Calculated properties

With PBEsol, we obtain for La1 O9 Ta3 (space group C2/m) a shortest center-to-vertex distance in the O coordination polyhedron of 1.895 angstrom and a distance from oxygen to the furthest atom in its first coordination sphere of 2.101 angstrom.
Calculations on Al1 O3 Sc1 (space group Cm) with PBE yield a shortest center-to-vertex distance in the O coordination polyhedron of 1.821 angstrom and a distance from oxygen to the furthest atom in its first coordination sphere of 2.173 angstrom.
With PBE, we obtain for Fe2 Mo1 O8 W1 (space group P2) a shortest center-to-vertex distance in the O coordination polyhedron of 1.815 angstrom and a distance from oxygen to the furthest atom in its first coordination sphere of 2.160 angstrom.
With PBEsol, we obtain for Ga2 O6 Sc1 Y1 (space group P2_1/c) a shortest center-to-vertex distance in the O coordination polyhedron of 1.835 angstrom and a distance from oxygen to the furthest atom in its first coordination sphere of 2.249 angstrom.
With r2SCAN, we obtain for Mg1 O3 Ti1 (space group C2/m) a shortest center-to-vertex distance in the O coordination polyhedron of 1.757 angstrom and a distance from oxygen to the furthest atom in its first coordination sphere of 2.273 angstrom.
With r2SCAN, we obtain for Nb1 O4 Ta1 (space group P2_1/c) a shortest center-to-vertex distance in the O coordination polyhedron of 2.000 angstrom and a distance from oxygen to the furthest atom in its first coordination sphere of 2.101 angstrom.
With r2SCAN, we obtain for Cu5 In3 O4 (space group C2) a shortest center-to-vertex distance in the O coordination polyhedron of 1.812 angstrom and a distance from oxygen to the furthest atom in its first coordination sphere of 1.879 angstrom.
Calculations on Ga3 In1 O6 (space group Cm) with PBE yield a shortest center-to-vertex distance in the O coordination polyhedron of 1.844 angstrom and a distance from oxygen to the furthest atom in its first coordination sphere of 2.223 angstrom.
Calculations on Ta3SbO10 (space group Pm) with PBEsol yield a shortest center-to-vertex distance in the O coordination polyhedron of 1.823 angstrom and a distance from oxygen to the furthest atom in its first coordination sphere of 2.038 angstrom.
Calculations on H1 O1 Rb1 (space group P2_1/m) (+0.75% biaxial strain in the (010) plane) with PBEsol (remark: doubtful) yield a shortest center-to-vertex distance in the O coordination polyhedron of 0.976 angstrom and a distance from oxygen to the furthest atom in its first coordination sphere of 0.976 angstrom.
With PBE, we obtain for Li2VCrO4 (space group C2/m) a shortest center-to-vertex distance in the O coordination polyhedron of 2.004 angstrom and a distance from oxygen to the furthest atom in its first coordination sphere of 2.134 angstrom.
With PBE, we obtain for Nb1 O8 Ti1 V2 (space group C2/m) a shortest center-to-vertex distance in the O coordination polyhedron of 1.958 angstrom and a distance from oxygen to the furthest atom in its first coordination sphere of 2.014 angstrom.
With r2SCAN, we obtain for monoclinic HfO2 (space group P21/c) a shortest center-to-vertex distance in the O coordination polyhedron of 2.034 angstrom and a distance from oxygen to the furthest atom in its first coordination sphere of 2.237 angstrom.
Calculations on TiVO4 (space group P21/c) with r2SCAN yield a shortest center-to-vertex distance in the O coordination polyhedron of 1.898 angstrom and a distance from oxygen to the furthest atom in its first coordination sphere of 1.980 angstrom.
With PBE, we obtain for Cd1 Mg3 O8 Zn4 (space group Pm) a shortest center-to-vertex distance in the O coordination polyhedron of 1.954 angstrom and a distance from oxygen to the furthest atom in its first coordination sphere of 2.256 angstrom.
Calculations on Nb1 O5 Ta1 (space group P2/m) with r2SCAN yield a shortest center-to-vertex distance in the O coordination polyhedron of 1.921 angstrom and a distance from oxygen to the furthest atom in its first coordination sphere of 2.094 angstrom.
Calculations on Ba1 O6 Sn3 Sr2 (space group C2) with r2SCAN yield a shortest center-to-vertex distance in the O coordination polyhedron of 2.043 angstrom and a distance from oxygen to the furthest atom in its first coordination sphere of 2.531 angstrom.
Calculations on ice VIII (H2O) (space group I4_1/amd) with PBE+D3(BJ) (remark: doubtful) yield a shortest center-to-vertex distance in the O coordination polyhedron of 0.991 angstrom and a distance from oxygen to the furthest atom in its first coordination sphere of 0.991 angstrom.
Calculations on Hf1 O4 Sn1 (space group Cmmm) (-1.5% uniaxial strain along [010]) with PBE (remark: doubtful) yield a shortest center-to-vertex distance in the O coordination polyhedron of 2.075 angstrom and a distance from oxygen to the furthest atom in its first coordination sphere of 2.096 angstrom.
Calculations on O1 Pb6 Te5 (space group C2/m) with PBE yield a shortest center-to-vertex distance in the O coordination polyhedron of 2.287 angstrom and a distance from oxygen to the furthest atom in its first coordination sphere of 2.287 angstrom.
With PBE, we obtain for ZrOHCl (space group Pmm2) (remark: doubtful) a shortest center-to-vertex distance in the O coordination polyhedron of 0.991 angstrom and a distance from oxygen to the furthest atom in its first coordination sphere of 0.991 angstrom.
Calculations on Mg2TiSn3O10 (space group Cm) with LDA yield a shortest center-to-vertex distance in the O coordination polyhedron of 1.827 angstrom and a distance from oxygen to the furthest atom in its first coordination sphere of 2.233 angstrom.
Calculations on Mg2 O5 Zn3 (space group Cm) with PBEsol yield a shortest center-to-vertex distance in the O coordination polyhedron of 1.964 angstrom and a distance from oxygen to the furthest atom in its first coordination sphere of 1.989 angstrom.
With PBEsol, we obtain for Nb1 O8 Ta1 Ti2 (space group Pm) a shortest center-to-vertex distance in the O coordination polyhedron of 1.924 angstrom and a distance from oxygen to the furthest atom in its first coordination sphere of 2.084 angstrom.
With PBE, we obtain for La1 Lu1 O6 Y2 (space group Cm) a shortest center-to-vertex distance in the O coordination polyhedron of 2.187 angstrom and a distance from oxygen to the furthest atom in its first coordination sphere of 2.554 angstrom.
Calculations on Ge1 In2 O7 Si1 (space group Cm) with PBEsol yield a shortest center-to-vertex distance in the O coordination polyhedron of 1.613 angstrom and a distance from oxygen to the furthest atom in its first coordination sphere of 1.761 angstrom.
Calculations on Lu1 O8 Ta2 Y1 (space group P2) with PBE yield a shortest center-to-vertex distance in the O coordination polyhedron of 1.889 angstrom.
With PBEsol, we obtain for Fe1 Li1 O7 P2 (space group P2_1) a shortest center-to-vertex distance in the O coordination polyhedron of 1.517 angstrom and a distance from oxygen to the furthest atom in its first coordination sphere of 1.617 angstrom.
With PBEsol, we obtain for Ta3NbO10 (space group Pm) a shortest center-to-vertex distance in the O coordination polyhedron of 1.800 angstrom and a distance from oxygen to the furthest atom in its first coordination sphere of 2.209 angstrom.
Calculations on Ta3VO10 (space group Amm2) (+4.5% shear strain between [001] and [100]) with PBEsol (remark: doubtful) yield a shortest center-to-vertex distance in the O coordination polyhedron of 1.675 angstrom.
With PBE, we obtain for Nb1 O8 Ti3 (space group P2/m) a shortest center-to-vertex distance in the O coordination polyhedron of 1.947 angstrom and a distance from oxygen to the furthest atom in its first coordination sphere of 2.047 angstrom.
Calculations on Ge1 Hf1 O12 Si4 (space group C2) with PBEsol yield a shortest center-to-vertex distance in the O coordination polyhedron of 1.625 angstrom.